Computed values

Q: What does GGA-PBE give for TiTaPt2Si4 (P2/m)?
A: The heat of formation is -0.52 eV per atom.

Q: What does GGA-PBE give for rhombohedral TaW₂N₃ (R32) (remark: doubtful: it includes the strain energy of another functional's geometry)?
A: The heat of formation is -0.45 eV per atom.

Task: estimate the GGA-PBEsol result for orthorhombic K₄P₃ (Cmcm).
Answer: heat of formation -0.46 eV per atom

Q: What does PW91 give for orthorhombic Pt₂Ge (Pnma) (remark: doubtful: it includes the strain energy of another functional's geometry)?
A: The heat of formation is -0.29 eV per atom.